| Formula | System | Functional | Remark | ⁶⁹Ga quadrupole coupling constant [MHz] | Voronoi spin population of the atom [electrons] |
|---|---|---|---|---|---|
| wurtzite GaN | H_i–P_N, charge 0, spin 1/2, about Cs symmetry, nucleus: Ga with 4 N at 1.95 to 1.97 Å and 1 H at 2.22 Å, 2.22 Å from the atom with the most spin, mean of 2 alike | DD-PBE0 on HSE06 geometries | this charge is never the stable one | 4.73 | 0.009 |